First-principles data

HfO2 (space group Pca21), N on O's site next to Ti on Hf's site, charge 0, spin 1/2, on the O site with 3 Hf at a mean 2.10 Å, about C1 symmetry, nucleus: Hf with 6 O at 2.03 to 2.24 Å and 1 N at 2.26 Å, 2.26 Å from the atom with the most spin
functional: PBEsol on HSE06 geometries
remark: hardly checked against measurements for such a metal; this charge is never the stable one; the electron may be partly the host's own; the isotropic part lacks core polarization
isotropic component of the ¹⁷⁷Hf hyperfine tensor: -13.0 MHz
dipolar ¹⁷⁷Hf hyperfine coupling constant T (A∥ = a_iso + 2T): -0.26 MHz

HfZrO4 (space group Pc, #7), defect pair of a Sr-for-Hf substitution and a Ta-for-Hf substitution, polar orthorhombic phase, Hf and Zr in alternate (001) planes, charge -2, spin 1/2, about C1 symmetry, nucleus: Hf with 7 O at 2.03 to 2.26 Å, 3.75 Å from the atom with the most spin
functional: HSE06
remark: hardly checked against measurements for such a metal; the isotropic part lacks core polarization
isotropic component of the ¹⁷⁷Hf hyperfine tensor: 2.57 MHz
dipolar ¹⁷⁷Hf hyperfine coupling constant T (A∥ = a_iso + 2T): 0.38 MHz